Crystal  Case  Functional  Remark  Result
p(2×2)-reconstructed clean Si(100) with buckled dimers  one impact of a neutral 35 eV Ar atom, incident at 90° to the surface plane, undeflected path 1.79 and 0.84 Å from Si atoms at the top and 1.4 Å below it, respectively, target temperature 0 K, depth increasing inward from the highest host atom  r²SCAN molecular dynamics  one trajectory, not a mean  potential energy gained by the system at time 429.7 fs 15.44 eV; potential energy gained by the system at time 513.7 fs 13.59 eV
clean W(100) surface  one impact of a neutral 15 eV He atom, incident at 90° to the surface plane, undeflected path 1.08 and 1.44 Å from W atoms at the top and 1.5 Å below it, respectively, target temperature 0 K, depth increasing inward from the highest host atom  r²SCAN molecular dynamics  one trajectory, not a mean  potential energy gained by the system at time 0.5 fs 0.03 eV; potential energy gained by the system at time 2.9 fs 0.10 eV; potential energy gained by the system at time 5.3 fs 0.29 eV; potential energy gained by the system at time 7.8 fs 1.13 eV; potential energy gained by the system at time 10.5 fs 5.62 eV; potential energy gained by the system at time 13.6 fs 4.30 eV